Calculated properties

am-InGaZnO₄, O atom (bonded to 1 In, 1 Ga and 2 Zn; 3.01 Å from the defect) at an O vacancy (charge +2; the missing O was bonded to 1 In, 1 Ga and 1 Zn; nearest metals Ga at 2.3 Å, In at 2.5 Å, Zn at 2.7 Å, Ga at 2.7 Å and Ga at 3.2 Å) by r2SCAN (remark: such values missed their lab check; a learned potential made the glass) -> ¹⁷O quadrupolar coupling constant C_Q -3.17 MHz, asymmetry parameter η of the electric field gradient tensor 0.21